Relaxed structures from a DFT study of N on O's site next to Zn on Sn's site in SnO2 (P42/mnm)

They can include metastable forms, forms that only their symmetry keeps from distorting, and reference structures, such as a clean host or a free molecule. Many lattices were held, and may come from another functional. Learned potentials proposed many of the starting structures, and made any amorphous part.

A supercell with the defect (1 N, 79 O, 39 Sn and 1 Zn atoms, charge -2, net moment 1 μB), relaxed in HSE06:
120
Lattice="9.5191 -4.7596 -6.4013 -4.7596 -9.5191 6.4013 -9.5191 4.7596 -6.4013" pbc="T T T"
O 0.927 -0.966 -11.138
Sn 0.003 -0.001 -9.651
O 1.479 -3.34 -9.585
O -1.476 -1.464 -9.586
O -3.337 1.484 -9.583
O -3.837 -5.658 -8.005
O -0.923 -3.829 -8.004
O 3.825 -3.839 -7.993
Sn -2.392 -2.374 -8.008
Sn 2.372 -2.375 -8.003
O -3.859 -0.916 -7.996
O 0.917 -0.925 -7.999
O -5.706 0.932 -8.001
N -3.332 -8.1 -6.402
O -1.425 -6.193 -6.402
O 3.303 -6.214 -6.402
Sn -4.768 -4.755 -6.402
Sn -0.002 -4.755 -6.402
Sn 4.771 -4.752 -6.402
O -3.31 -3.295 -6.401
O 1.454 -3.302 -6.402
O 6.194 -3.279 -6.402
O -1.471 -1.459 -6.402
O -6.227 -1.449 -6.402
Sn -4.781 0.024 -6.402
Sn 0.001 -0.005 -6.402
O -8.046 1.43 -6.401
O -3.303 1.461 -6.402
O -0.894 -8.61 -4.794
O 3.833 -8.595 -4.804
Sn -7.103 -7.174 -4.797
Sn -2.388 -7.158 -4.804
Sn 2.382 -7.137 -4.803
Sn 7.157 -7.111 -4.819
O -3.838 -5.658 -4.798
O 0.929 -5.681 -4.801
O 5.66 -5.676 -4.789
O -5.679 -3.819 -4.799
O -0.923 -3.829 -4.799
O 3.825 -3.839 -4.81
Sn -7.142 -2.376 -4.801
Sn -2.392 -2.374 -4.795
Sn 2.371 -2.375 -4.8
O -8.607 -0.935 -4.802
O -3.859 -0.916 -4.807
O 0.917 -0.925 -4.804
O -5.706 0.932 -4.802
Sn -7.176 2.41 -4.797
O -5.719 -8.59 -4.736
O -1.425 -10.999 -3.184
Sn 0.018 -9.54 -3.197
Sn 4.763 -9.513 -3.206
O -3.284 -8.058 -3.169
O 1.464 -8.063 -3.201
O 6.212 -8.054 -3.215
O -6.227 -6.187 -3.186
O -1.452 -6.224 -3.211
O 3.296 -6.211 -3.2
Sn -9.5 -4.78 -3.204
Sn -4.757 -4.753 -3.196
Sn -0.001 -4.761 -3.205
Sn 4.745 -4.739 -3.197
O -8.055 -3.303 -3.2
O -3.307 -3.294 -3.187
O 1.479 -3.34 -3.218
O -10.971 -1.464 -3.191
O -6.223 -1.452 -3.202
O -1.477 -1.464 -3.217
Sn -9.52 -0.001 -3.197
Sn -4.774 0.02 -3.205
Sn 0.002 -0.001 -3.153
O -3.337 1.484 -3.22
O 0.926 -0.967 -1.665
Sn 2.416 -11.934 -1.605
O 0.952 -10.449 -1.6
O -5.677 -8.604 -1.597
O -0.897 -8.602 -1.595
O 3.84 -8.579 -1.603
Sn -7.123 -7.148 -1.602
Sn -2.368 -7.146 -1.6
Sn 2.377 -7.136 -1.601
O -8.574 -5.682 -1.594
O -3.833 -5.684 -1.6
O 0.912 -5.694 -1.6
O -0.927 -3.854 -1.609
O -10.412 -3.849 -1.608
O -5.686 -3.835 -1.598
Sn -11.907 -2.398 -1.598
Sn -7.138 -2.377 -1.599
Sn -2.362 -2.351 -1.583
Sn 2.343 -2.349 -1.604
O -8.59 -0.922 -1.6
O -3.86 -0.916 -1.613
O -1.453 -10.98 0
O 3.3 -10.96 0
Sn 0.025 -9.543 0
O -3.289 -8.065 0
O 1.468 -8.067 0
O -10.961 -6.228 0
O -6.206 -6.219 0
O -1.451 -6.219 0
Sn -9.511 -4.773 0
Sn -4.752 -4.76 0
Sn 0 -4.746 0
O -8.056 -3.302 0
O -3.322 -3.315 0
O -1.49 -1.485 0
Zn -0.031 -0.033 -0.001
O 0.952 -10.448 1.6
O -5.677 -8.604 1.596
O -0.896 -8.602 1.594
Sn -7.124 -7.148 1.601
Sn -2.368 -7.146 1.6
O -8.575 -5.682 1.593
O -3.832 -5.684 1.6
O -0.927 -3.854 1.608
O -1.425 -10.999 3.184
O -3.285 -8.058 3.168
O -6.226 -6.188 3.185
O -5.72 -8.591 4.736
